Computed values

* Ga2 Sc5 Tl1 (I4/mcm, #140): DFT (r2SCAN) ρ 5.41 g/cm³, E_hull (compound itself excluded from the hull) -3 meV/atom, cohesive energy per atom 4.03 eV per atom, D(EF) 0.53 per eV per atom
* Ca3Pd6Sn5 (Pmmn): DFT (r2SCAN) cell volume per atom 21.0 A^3/atom
* Al12 Mg16 Y1(110) surface (I-43m, #217): DFT (r2SCAN) γ_surf 0.72 J m-2
* ordered Pd2Ge0.5Si0.5(114) surface (Pnma, #62): DFT (r2SCAN) E_vac − EF 4.92 eV
* Al4C2SeS (I-4): r2SCAN, without spin-orbit coupling, over all directions me* 0.33 mₑ
* Ni5 Pt7 (C2/m, #12), interstitial B atom (B_i): DFT (r2SCAN) binding energy of a single interstitial B atom 0.14 eV, V(host + one B atom) − V(host) 8.2 Å3, M_tot(host cell + one B atom) − M_tot(host cell) -1.51 μB
* Lu2 O6 W1 (P2/c, #13): DFT (r2SCAN) modulus of rigidity 85 GPa, elastic modulus 221 GPa
* Ag24 Ca1 F48 Mg7 (P-1, #2): DFT (r2SCAN) formation energy per atom -2.00 eV per atom
* Y17Bi6InO36 (P1): r2SCANh theoretical band-gap energy 3.65 eV
* gamma-Mg2GeO4(100) surface, terminated at a different atomic plane: DFT (r2SCAN) γ_surf 1.90 J m-2
* Te1 Zn1 (P6_422, #181), Te-site P (P_Te): the study of a defect (r2SCAN+rVV10, against HSE06's band edges) formation energy of the defect with the Fermi level at mid-gap, under growth conditions that favour it 0.27 eV
* Ge2 Zr1 (Cmcm, #63), interstitial C atom (C_i): DFT (r2SCAN) binding energy of a single interstitial C atom -2.87 eV, V(host + one C atom) − V(host) 11.9 Å3, M_tot(host cell + one C atom) − M_tot(host cell) 0.00 μB
* Bi1 N9(010) surface (P-1, #2), against: Si: DD-RSH-CAM, as a correction to r2SCAN+rVV10 depth of the valence band maximum below the vacuum level from DD-RSH-CAM 7.79 eV, EA (DD-RSH-CAM) 4.04 eV
* B1 Ga1 Nb4(010) surface (Cmcm, #63), slab: large: learned potential, on a structure that it relaxed and DFT didn't ΔE_O* (MLFF energy and relaxation, not DFT-relaxed) -2.446 eV
* B6 Ta3 Ti2(111) surface (Cmmm, #65): DFT (r2SCAN) E_vac − EF 4.32 eV
* K4(CO3)2·3H2O(041) surface (C2/c, #15): DFT (r2SCAN) γ_surf 0.33 J m-2
* Cu2 Ge1 S1 Te2(100) surface (Imm2, #44): r2SCAN+rVV10 E_vac − EF 5.24 eV
* Tb32ZnPo31 (Pm-3m): r2SCAN+rVV10 (remark: 4f moments left out) magnetization M 0.00 Bohr magnetons per atom
* Cu16CdZn7Si8S32 (Cm): r2SCANh cell volume per atom 18.1 A^3/atom
* Y4ScSi2B8 (P4/mbm), (001) surface: DFT (r2SCAN) γ_surf 1.63 J m-2
* Ca1 O9 Si4 (P-6c2, #188): DFT (r2SCAN) magnetization M 0.00 Bohr magnetons per atom
* Ag2 Ba2 Hf1 Se5 (C2/m, #12): r2SCAN+rVV10 ρ 6.71 g/cm³, E_hull (compound itself excluded from the hull) 30 meV/atom, cohesive energy per atom 4.56 eV per atom
* Sc2 Si4 Tc3 (P2_1/c, #14), interstitial N atom (N_i): DFT (r2SCAN) (remark: with a doubt in its output) binding energy of a single interstitial N atom 0.10 eV
* Nb2Fe3Al (P63/mmc): DFT (r2SCAN) ρ 7.58 g/cm³, E_hull (compound itself excluded from the hull) -28 meV/atom, cohesive energy per atom 5.28 eV per atom, D(EF) 0.86 per eV per atom